According to scalar-relativistic CCSD(T), the S + Pt system (two neutral atoms in free space) (lowest electronic state found, head-on collision, by centre-of-mass energy) (remark: not checked against measurements; lacks spin-orbit coupling, which matters here) has a closest-approach distance at 1 eV of 1.622 Å, a closest-approach distance at 3 eV of 1.570 Å, a closest-approach distance at 10 eV of 1.453 Å, a closest-approach distance at 30 eV of 1.281 Å and a closest-approach distance at 100 eV of 1.049 Å. At the scalar-relativistic MP2 level, the Ni + I system (two neutral atoms in free space) (lowest electronic state found, head-on collision, by centre-of-mass energy) (remark: not checked against measurements) shows a closest-approach distance at 1 eV of 1.769 Å, a closest-approach distance at 3 eV of 1.700 Å, a closest-approach distance at 10 eV of 1.549 Å, a closest-approach distance at 30 eV of 1.342 Å and a closest-approach distance at 100 eV of 1.089 Å. At the scalar-relativistic LDA level, the B + Y system (two neutral atoms in free space) (lowest electronic state found, head-on collision, by centre-of-mass energy) (remark: not checked against measurements) shows a closest-approach distance at 1000 eV of 0.3734 Å and a closest-approach distance at 3000 eV of 0.227 Å. At the scalar-relativistic r2SCAN level, the F + Bi system (two neutral atoms in free space) (lowest electronic state found, head-on collision, by centre-of-mass energy) (remark: not checked against measurements) shows a closest-approach distance at 300 eV of 0.750 Å, a closest-approach distance at 1000 eV of 0.527 Å and a closest-approach distance at 3000 eV of 0.3574 Å. At the scalar-relativistic PBE0 level, the F + Al system (two neutral atoms in free space) (lowest electronic state found, head-on collision, by centre-of-mass energy) (remark: not checked against measurements) shows a closest-approach distance at 1 eV of 1.196 Å, a closest-approach distance at 3 eV of 1.163 Å, a closest-approach distance at 10 eV of 1.079 Å, a closest-approach distance at 30 eV of 0.947 Å, a closest-approach distance at 100 eV of 0.744 Å and a closest-approach distance at 300 eV of 0.505 Å. At the scalar-relativistic PBE0 level, the C + Hg system (two neutral atoms in free space) (lowest electronic state found, head-on collision, by centre-of-mass energy) (remark: not checked against measurements) shows a closest-approach distance at 1 eV of 1.667 Å, a closest-approach distance at 3 eV of 1.544 Å, a closest-approach distance at 10 eV of 1.344 Å, a closest-approach distance at 30 eV of 1.125 Å, a closest-approach distance at 100 eV of 0.875 Å and a closest-approach distance at 300 eV of 0.666 Å. At the scalar-relativistic PBE0 level, the Xe + La system (two neutral atoms in free space) (lowest electronic state found, head-on collision, by centre-of-mass energy) (remark: not checked against measurements) shows a closest-approach distance at 1 eV of 2.708 Å, a closest-approach distance at 3 eV of 2.419 Å, a closest-approach distance at 10 eV of 2.069 Å, a closest-approach distance at 30 eV of 1.738 Å, a closest-approach distance at 100 eV of 1.367 Å and a closest-approach distance at 300 eV of 1.038 Å. According to scalar-relativistic r2SCAN, the Cu + Ir system (two neutral atoms in free space) (lowest electronic state found, head-on collision, by centre-of-mass energy) (remark: not checked against measurements; lacks spin-orbit coupling, which matters here) has a closest-approach distance at 1 eV of 1.774 Å, a closest-approach distance at 3 eV of 1.697 Å, a closest-approach distance at 10 eV of 1.539 Å, a closest-approach distance at 30 eV of 1.333 Å and a closest-approach distance at 100 eV of 1.089 Å. At the scalar-relativistic PBE0 level, the Rh + Hg system (two neutral atoms in free space) (lowest electronic state found, head-on collision, by centre-of-mass energy) (remark: not checked against measurements) shows a closest-approach distance at 1000 eV of 0.746 Å and a closest-approach distance at 3000 eV of 0.548 Å. At the scalar-relativistic ωB97M-V level, the Se + Sr system (two neutral atoms in free space) (lowest electronic state found, head-on collision, by centre-of-mass energy) (remark: not checked against measurements) shows a closest-approach distance at 1 eV of 2.000 Å, a closest-approach distance at 3 eV of 1.910 Å, a closest-approach distance at 10 eV of 1.717 Å, a closest-approach distance at 30 eV of 1.448 Å, a closest-approach distance at 100 eV of 1.135 Å and a closest-approach distance at 300 eV of 0.861 Å. According to scalar-relativistic MP2, the Ni + Cu system (two neutral atoms in free space) (lowest electronic state found, head-on collision, by centre-of-mass energy) (remark: not checked against measurements; less sure, as one determinant describes the pair poorly) has a closest-approach distance at 30 eV of 1.198 Å. At the scalar-relativistic PBE0 level, the Fe + Nb system (two neutral atoms in free space) (lowest electronic state found, head-on collision, by centre-of-mass energy) (remark: not checked against measurements) shows a closest-approach distance at 1 eV of 1.587 Å, a closest-approach distance at 3 eV of 1.504 Å, a closest-approach distance at 10 eV of 1.367 Å, a closest-approach distance at 30 eV of 1.202 Å, a closest-approach distance at 100 eV of 0.988 Å and a closest-approach distance at 300 eV of 0.793 Å. According to scalar-relativistic MP2, the Ne + As system (two neutral atoms in free space) (lowest electronic state found, head-on collision, by centre-of-mass energy) (remark: not checked against measurements) has a closest-approach distance at 1000 eV of 0.4351 Å and a closest-approach distance at 3000 eV of 0.2854 Å. According to scalar-relativistic PBE0, the B + O system (two neutral atoms in free space) (lowest electronic state found, head-on collision, by centre-of-mass energy) (remark: not checked against measurements) has a closest-approach distance at 1000 eV of 0.1994 Å and a closest-approach distance at 3000 eV of 0.1053 Å. According to scalar-relativistic Hartree-Fock, an isolated pair of neutral Ba and Bi atoms (lowest electronic state found, head-on collision, by centre-of-mass energy) (remark: not checked against measurements; lacks spin-orbit coupling, which matters here) has a closest-approach distance at 1 eV of 2.711 Å, a closest-approach distance at 3 eV of 2.430 Å, a closest-approach distance at 10 eV of 2.077 Å, a closest-approach distance at 30 eV of 1.738 Å and a closest-approach distance at 100 eV of 1.377 Å. According to scalar-relativistic Hartree-Fock, the Zn + Zr system (two neutral atoms in free space) (lowest electronic state found, head-on collision, by centre-of-mass energy) (remark: not checked against measurements) has a closest-approach distance at 1000 eV of 0.608 Å and a closest-approach distance at 3000 eV of 0.4275 Å. According to scalar-relativistic Hartree-Fock, the F + Tc system (two neutral atoms in free space) (lowest electronic state found, head-on collision, by centre-of-mass energy) (remark: not checked against measurements) has a closest-approach distance at 1 eV of 1.526 Å, a closest-approach distance at 3 eV of 1.461 Å, a closest-approach distance at 10 eV of 1.308 Å, a closest-approach distance at 30 eV of 1.101 Å, a closest-approach distance at 100 eV of 0.854 Å and a closest-approach distance at 300 eV of 0.658 Å. According to scalar-relativistic MP2, the Ru + Pb system (two neutral atoms in free space) (lowest electronic state found, head-on collision, by centre-of-mass energy) (remark: not checked against measurements; lacks spin-orbit coupling, which matters here) has a closest-approach distance at 100 eV of 1.254 Å. At the scalar-relativistic PBE0 level, the Li + I system (two neutral atoms in free space) (lowest electronic state found, head-on collision, by centre-of-mass energy) (remark: not checked against measurements) shows a closest-approach distance at 1 eV of 1.631 Å, a closest-approach distance at 3 eV of 1.542 Å, a closest-approach distance at 10 eV of 1.344 Å, a closest-approach distance at 30 eV of 1.069 Å, a closest-approach distance at 100 eV of 0.772 Å and a closest-approach distance at 300 eV of 0.547 Å. At the scalar-relativistic CCSD(T) level, the Co + Tc system (two neutral atoms in free space) (lowest electronic state found, head-on collision, by centre-of-mass energy) (remark: not checked against measurements; less sure, as one determinant describes the pair poorly) shows a closest-approach distance at 1 eV of 1.701 Å, a closest-approach distance at 3 eV of 1.603 Å, a closest-approach distance at 10 eV of 1.414 Å and a closest-approach distance at 30 eV of 1.229 Å. At the scalar-relativistic r2SCAN level, an isolated pair of neutral Tc atoms (lowest electronic state found, head-on collision, by centre-of-mass energy) (remark: not checked against measurements) shows a closest-approach distance at 1000 eV of 0.679 Å and a closest-approach distance at 3000 eV of 0.4812 Å. According to scalar-relativistic CCSD(T), the Os + Bi system (two neutral atoms in free space) (lowest electronic state found, head-on collision, by centre-of-mass energy) (remark: not checked against measurements; lacks spin-orbit coupling, which matters here; less sure, as one determinant describes the pair poorly) has a closest-approach distance at 10 eV of 1.795 Å and a closest-approach distance at 30 eV of 1.588 Å. According to scalar-relativistic ωB97M-V, the Li + Pd system (two neutral atoms in free space) (lowest electronic state found, head-on collision, by centre-of-mass energy) (remark: not checked against measurements) has a closest-approach distance at 1 eV of 1.547 Å, a closest-approach distance at 3 eV of 1.399 Å, a closest-approach distance at 10 eV of 1.171 Å, a closest-approach distance at 30 eV of 0.949 Å, a closest-approach distance at 100 eV of 0.705 Å and a closest-approach distance at 300 eV of 0.500 Å. According to scalar-relativistic ωB97M-V, the P + Ge system (two neutral atoms in free space) (lowest electronic state found, head-on collision, by centre-of-mass energy) (remark: not checked against measurements) has a closest-approach distance at 1000 eV of 0.4916 Å and a closest-approach distance at 3000 eV of 0.3253 Å.